DFT results

Calculations on ZrCl4 (zirconium chloride) (Imma, no. 74) with r²SCAN+D4 yield an inter-chain binding energy per unit length of 82 meV/Å.

Calculations on Li2MgGeO4 (P2/c) with HSE06, on the structure from r²SCAN, of the electrons alone, at long wavelengths yield a refractive index from the HSE06 hybrid functional of 1.793 and a HSE06 birefringence of 0.048.

With r²SCAN+rVV10, we obtain for KTlGe (P63/mmc) a density of 5.41 g/cc, a decomposition energy ΔEd (compound minus competing phases) of 113 meV atom⁻¹, a cohesion energy of 2.52 eV/atom and a Fermi-level density of states of 0.04 per eV per atom.

Calculations on Pd2Te4Se3 (P3m1, no. 156) with r²SCAN+rVV10 yield a net magnetic moment μ of 0.00 μB per atom.

Calculations on In4Nb2O7 (P-3m1) with r²SCAN, averaged at 300 K yield an average hole effective mass of 0.67 mₑ.

Calculations on InAlSe3 (R3m) with r2SCAN yield a density of 4.79 g/cc, a decomposition energy ΔEd (compound minus competing phases) of 39 meV atom⁻¹ and a cohesion energy of 3.54 eV/atom.

With optB86b-vdW, we obtain for AuBiTe3 (R3m, no. 160) a net magnetic moment μ of 0.00 μB per atom.

Calculations on Cd2LaSbO6 (Pc, no. 7) with r2SCAN yield a mh* along the heaviest direction of 8.59 mₑ, a separation ΔE between the top valence band and the next lower band at the hole band edge of 0.10 eV, a minimum CB to CB+1 separation ΔE_min around the CBM of 2.65 eV, a closest approach in energy of the top valence band to the next lower band around the VBM of 0.00 eV, a magnitude of the exchange splitting of the conduction band edge of 0.00 eV and an energy separation between the VBM and the opposite-spin valence band edge of 0.00 eV.

With r2SCAN, we obtain for In4Tl4PtSr2 (P4/mmm, no. 123) a heat of formation of -0.42 eV/atom.

With r2SCAN, we obtain for MgIn2Sn2 (C2/m) a density of 6.42 g/cc, a decomposition energy ΔEd (compound minus competing phases) of 114 meV atom⁻¹, a cohesion energy of 2.57 eV/atom and a Fermi-level density of states of 0.44 per eV per atom.

Calculations on Na2TeO3 (P21/c) with r²SCAN+rVV10, averaged at 300 K yield an average hole effective mass of 1.59 mₑ.

Calculations on Sc3YGe4 (Pmm2, no. 25) with r2SCAN yield a net magnetic moment μ of 0.00 μB per atom.

With r2SCAN, we obtain for RhAlLa2O6 (R-3, no. 148) a ν of the most intense IR absorption of 426 1/cm, an IR intensity of the strongest mode of 3171 km/mol per formula unit, a summed intensity of all IR-active modes per unit volume of 79.05 km/mol per Å³, a strongest IR peak intensity normalized to the sum of all IR intensities of 34 % and a highest zone-centre vibrational wavenumber excluding the longitudinal-optical (LO) shift of 734 1/cm.

With DD-r²SCANH with spin-orbit coupling, we obtain for AgSbF4 (C2221, no. 20) a difference between the lowest direct and fundamental band gaps (E_dir − Eg) in DD-r2SCANH of 0.28 eV.

Calculations on RbLiSO4 (I-4) with HSE06 yield a net magnetic moment μ of 0.00 μB per atom.

Calculations on Pb2CaS3 (P-3m1, no. 164) with r2SCAN yield an optical dielectric constant of 8.36, a minimum optical phonon frequency at q = 0 of 43 1/cm, a highest phonon frequency at Γ with the non-analytical term correction of 301 1/cm and a mean infrared-active phonon frequency of 74 1/cm.

With HSE06, we obtain for CaUO4 (R-3m) a calculated direct band gap of 4.13 eV.

With r2SCAN, we obtain for L12 Pt3Sn (Pm-3m) a density of 17.92 g/cc, a cohesion energy of 5.47 eV/atom and a Fermi-level density of states of 0.30 per eV per atom.

Calculations on Nb12Ge3Sb (Fm-3) with r2SCAN yield a heat of formation of -0.34 eV/atom.

With G₀W₀@r²SCAN, we obtain for Li2ZnSiO4 (Pmn21) a minimum direct G0W0 band gap (r2SCAN starting point) of 7.27 eV and an offset of the smallest direct gap above the band gap in G0W0 starting from r2SCAN of 0.04 eV.

With PBEsol, we obtain for Ga3Pt4Dy2 (Cmce, no. 64) a direction-averaged CLTE (PBEsol, full QHA, T = 300 K) of 12.3 ppm/K and an absolute ratio of negative- to positive-Grüneisen mode contributions to thermal expansion at 300 K (PBEsol) of 0.0 %.

Calculations on CrBaH4 (P4/mmm, no. 123) with r2SCAN yield an atomic volume of 12.1 Å^3/atom.

With DD-r²SCANH with spin-orbit coupling, we obtain for antifluorite dipotassium telluride a difference between the lowest direct and fundamental band gaps (E_dir − Eg) in DD-r2SCANH of 0.06 eV.

With r²SCAN+U+rVV10, we obtain for Li2MnBr4 (Cmmm) a mh* along the lightest direction of 0.71 mₑ and a separation ΔE between the top valence band and the next lower band at the hole band edge of 0.28 eV.

Calculations on Ni8ThCaB2 (P6/mmm, no. 191) with r²SCAN, from the optical spectrum yield an intraband plasma frequency of 3.41 eV.

With r2SCAN, we obtain for low-cristobalite aluminium orthophosphate a density of 2.30 g/cc, a decomposition energy ΔEd (compound minus competing phases) of 7 meV atom⁻¹ and a cohesion energy of 5.91 eV/atom. In experiments on it, the density is 2.28 g/cm³ (orthorhombic (pseudotetragonal), calculated from X-ray cell).

With r²SCAN+rVV10, we obtain for CsTlF2 (C2/c) a calculated energy gap of 3.97 eV.

With r2SCAN, we obtain for Rh2YLi2 (I4/mmm, no. 139) a calculated energy gap of 0.00 eV.

Calculations on SrHBr (strontium hydride bromide) (P4/nmm, no. 129) with the Bethe-Salpeter equation (on r²SCAN's bands) yield an Eb^BSE (lowest singlet exciton) of 0.413 eV and a first bright exciton energy above S1 of 330 meV.

With r²SCAN, from the Fermi surface, we obtain for L12 Pd3Y a mean plasma frequency of 4.70 eV.

Calculations on MoCoCa2O6 (R3, no. 146) with r²SCAN+U yield a calculated direct band gap of 2.07 eV.

With r²SCAN+rVV10, we obtain for ordered Ba0.5Sr0.5MgS2 (Cm, no. 8) a net magnetic moment μ of 0.00 μB per atom.